Simulation summary

compound & space group & system & functional & remark & result \\
\hline
reaction Co(iPr-amd)* + H* → Co* + HiPr-amd* on Co/Si-terminated CoSi(100) & - & HiPr-amd: N,N'-diisopropylacetamidine, iPr-amd: N,N'-diisopropylacetamidinate & RPBE//rev-vdW-DF2 & this method puts whole depositions too far uphill & reaction energy with each species adsorbed separately 0.70 eV \\
non-crystalline In-Ga oxide of metal composition In:Ga = 1:2 & - & nearest metal to an H on metal at interstitial H (charge -1) & r²SCAN ΔSCF & not checked against measurements; a learned potential made the glass; without the cell's charged background, about 0.2 eV higher per unit of positive charge; some sites include a lasting rearrangement of the glass; most sites probably have a lower form & Ga 2p core-level shift (CLS) averaged over 4 Ga sites and referenced to the mean Ga binding energy in the defect-free film -0.37 eV; lower end of the range of Ga 2p binding-energy shifts ΔE$_{b}$ at 4 Ga sites (zero at the Ga mean of the film without defects) -0.59 eV; Ga 2p chemical shift with respect to the average Ga 2p binding energy in the defect-free film, highest of 4 sites where that atom is gallium 0.01 eV; In 3d core-level shift (CLS) averaged over 4 In sites and referenced to the mean In binding energy in the defect-free film -0.19 eV; lower end of the range of In 3d binding-energy shifts ΔE$_{b}$ at 4 In sites (zero at the In mean of the film without defects) -0.69 eV; In 3d chemical shift with respect to the average In 3d binding energy in the defect-free film, highest of 4 sites where that atom is indium 0.29 eV \\
Si-terminated ZrSi$_{2}$(021) surface with one Si atom at 0.4 Å depth replaced by P & - & axes c < a < b & rev-vdW-DF2 & this method missed its lab check on pure metals & substitution energy of P for Si (P referenced to gas-phase PH$_{3}$ minus 3/2 H$_{2}$, Si to solid Si) -1.32 eV; energy of segregation from the corresponding site 5.3 Å deep to this site (negative if favorable) -0.70 eV \\
non-crystalline In-Ga oxide of metal composition In:Ga = 2:1 & - & In atom (bonded to 7 O; 2.68 Å from the defect) at interstitial H (charge -1; as a hydroxyl; nearest metals In at 2.4 Å, In at 2.6 Å, In at 2.7 Å, In at 2.8 Å and Ga at 3.1 Å) & r2SCAN & not checked against measurements; a learned potential made the glass; metals trap two of the electrons, and in HSE06 such forms are almost never as stable as charge +1; without the cell's charged background, about 0.2 eV higher per unit of positive charge; with the core hole its sign may differ & initial-state indium 1s core-electron binding energy minus its mean value in the film without defects -0.02 eV; initial-state In 1s core-level binding energy shift relative to the same atom in the defect-free structure 0.30 eV \\
surface dissociation step Al(CH$_{2}$CHCH$_{2}$)Cl* + * → Al(CH$_{2}$CHCH$_{2}$)* + Cl* on Al/Rh-terminated RhAl(110) & - & - & RPBE//rev-vdW-DF2 & this method puts whole depositions too far uphill & reaction energy with each species adsorbed separately 0.41 eV \\
InAl7N8 & Cm & Na on In's site, an ordered alloy, with the pure elements as reservoirs & r²SCAN with HSE06 band edges + a polaron self-interaction correction & not checked against measurements & ΔH$_{f}$ (E$_{F}$ = E$_{VBM}$ + E$_{g}$/2) 2.95 eV; most stable charge state with the Fermi level at midgap -1 e \\
OH-terminated α-Al$_{2}$O$_{3}$(0001) with a bridging-OH coverage of 15.3 per nm² & - & reaction O-AlMe(OiPr)* + H2O → O-Al(OH)(OiPr)* + CH4 (co-reactant's ligand exchange; following O-H* + AlMe2(OiPr) → O-AlMe(OiPr)* + CH4; the grafted Al is bonded to one O and one OH of the surface), 1.37 nm² cell & transition-state theory on HSE06-D3(BJ)//r²SCAN+rVV10 & r2SCAN+rVV10 missed its lab check on barriers & log₁₀ of the first-order rate constant for reaction from the adsorbed state, in s⁻¹, at 300 °C 6.0; log₁₀ of the first-order rate constant for reaction from the adsorbed state, in s⁻¹, at 400 °C 7.0 \\
amorphous WO$_{3}$ slab with a surface OH density of 4.1 per nm², modeling the native oxide on tungsten & - & reaction MoCl5 → MoCl4* + Cl* at a full inhibitor layer of butanethiol (bound by BuSH + OH* → C4H9S* + H2O; 4.1 per nm²), 1.46 nm² cell, gas at 10 Pa & transition-state theory on HSE06-D3(BJ)//r²SCAN+rVV10 & not checked against measurements; from a constrained structure, not a true saddle; one patch of a glass that a learned potential made; the product can fall back, so it assumes a further step that takes 1 s; with estimated vibrations & log10 of the site-normalised net rate (s⁻¹) at 250 °C, parallel reactions not considered -1.8; log10 of the site-normalised net rate (s⁻¹) at 400 °C, parallel reactions not considered -4.4; log10 of the site-normalised net rate (s⁻¹) at 550 °C, parallel reactions not considered -6.0 \\